formula  symmetry  case  functional  remark  result
orthorhombic La₂Ir₂Ni  Immm  +3% biaxial strain in the (001) plane  r²SCAN+rVV10  -  mean atomic volume 21 Å^3/atom
tetragonal Sc₂RuPd  P4/mmm  on the lattice of Sc2RuNi  PBEsol  -  phonon-induced electrical resistivity parallel to the basal plane at 300 K 6.491 μΩ-cm; c-axis resistivity due to electron-phonon scattering at 300 K 3.716 μΩ-cm; electron-phonon coupling strength λ 0.087; electron mean free path at 300 K 36.87 nm
rhombohedral Cd₃HgS₂Se₂  R3m  +2.25% shear strain between [0001] and [11-20]  PET-OMat-S (machine-learned potential)  without LO-TO splitting  maximum zone-center phonon frequency (no LO-TO splitting) 262 cm⁻¹
monoclinic Sr₄ZnCdBi₄  Cm  +3.6% biaxial strain in the (001) plane  r²SCAN  -  cell length a 18.70 Å; b 5.004 Å; c lattice constant 7.649 Å; mass density 6.330 g/cm³; mean NN distance 3.139 Å; minimum distance from Cd to its nearest neighbors 3.002 Å